Crystal, Space group, Case, Functional, Remark, Result
δ-molybdenum mononitride, "P63mc, #186", "K on the Mo site (K_Mo) (site 2 of 2), 1 out of 16", LDA, "doubtful: the cells may differ in a second way, such as a distortion that only some of them made, so their differences needn't come from the stated change", electronic density of states near the Fermi level (within about 0.4 eV) 0.397 states/eV per atom
Y6ScInN8, "P2/m, #10", "neutral Y vacancy (V_Y) (site 4 of 4), 32 atoms/cell", r2SCAN, -, net spin magnetisation per cell 2.967 μB; largest atomic spin magnetic moment 0.281 μB
La6SiP2Se3, "C2/m, #12", "neutral interstitial H (H_i), 36 atoms/cell", HSEsol, -, electronic density of states near the Fermi level (within about 0.4 eV) 0.283 states/eV per atom
Fe2Ge8As3P5, P1, -, HLE16, doubtful, extinction coefficient at 589 nm 1.670
Nb6CuP2, "P-62m, #189", -, MACE-MPA-0 (machine-learned potential), -, bulk modulus 203 GPa
Sc2TiO5, "Cmc21, #36", "Mn on the Sc site (Mn_Sc) (site 1 of 2), 1 out of 12", HSE06, doubtful: it includes the strain energy of another functional's geometry, substitution energy 4.97 eV
BaMgB2O5, "C2, #5", "La on the Ba site (La_Ba), 1 out of 6", HSE06, -, computed largest eigenvalue gap in the neighborhood of the Fermi level 5.883 eV; computed energy gap between occupied and unoccupied states 0.000 eV
Ga3Al4P7, "R3, #146", "neutral antisite P on the Ga sublattice (P_Ga), 28-atom simulation cell, with respect to the elemental phases", LDA, doubtful: it includes the strain energy of another functional's geometry, formation energy E_f 2.63 eV